Compound & Space group & Functional & Volume per atom [Å^3/atom] \\
\hline
HfZrTiN$_3$ & P-3m1 & HSE06 & 11 \\